Simulation summary

compound, symmetry, system, theory, remark, ⁷⁵As isotropic hyperfine coupling constant a_iso [MHz], "b(⁷⁵As) (anisotropic hf term, A∥ = a + 2b) [MHz]"
zincblende GaAs, "F-43m, No. 216", "Os(Ga), charge 0, spin 1/2, about C3v symmetry, nucleus: As with 4 Ga at 2.45 Å, 6.12 Å from the atom with the most spin, mean of 3 alike", PBEsol on HSE06 geometries, sensitive to the k-mesh; the isotropic part lacks core polarization; in a test radical the isotropic part was over 25% off the all-electron value, 69.9, 2.59